Within DFT (PBEsol), Ga3Al2N4P in R3m (-0.5% biaxial strain in the (10-10) plane) is found to have a density of states within about 0.2 eV of the Fermi level of 0.066 states/eV per atom, an energy relative to the unstrained cell of 0.645 meV/atom and a mean in-plane stress, positive in tension of -1.659 GPa.